According to DFT-PBE, tetragonal Sr2ZrTiO6 in I4/m has a cell length a of 5.683 Å, a c lattice constant of 8.152 Å, a crystal density of 5.176 g cm⁻³, a nearest-neighbor distance averaged over all atoms of 2.125 Å, a minimum distance from O to its nearest neighbors of 1.983 Å and a longest O bond length in the first coordination shell of 2.092 Å.